compound & symmetry & system & theory & result \\
\hline
Nb2TiVSe8 & C2/m & +1.5% biaxial strain in the (001) plane & DFT (PBEsol) & density of states within about 0.4 eV of the Fermi energy 0.597 states/eV per atom; spin polarisation in the vicinity of the Fermi level 29.80 %; largest on-site spin moment 1.408 μB; strain energy per atom 3.358 meV/atom; average of the two in-plane principal stresses (tension taken as positive) 1.850 GPa \\
silver gallium ditelluride & Ama2, No. 40 & - & PBE+D3 & density of states within about 0.4 eV of the Fermi energy 0.182 states/eV per atom \\
HfMo$_5$CN$_5$ & P3m1, No. 156 & biaxially strained by -4.5% in the (11$\bar{2}$0) plane, cell otherwise fixed & DFT (PBEsol) & density of states within about 0.4 eV of the Fermi energy 0.356 states/eV per atom; strain energy per atom 129.1 meV/atom; average of the two in-plane principal stresses (tension taken as positive) -50.15 GPa \\
iron monoantimonide & Cmcm, No. 63 & biaxially strained by +0.5% in the (001) plane & rSCAN & density of states within about 0.4 eV of the Fermi energy 0.722 states/eV per atom; largest on-site spin moment 2.161 μB \\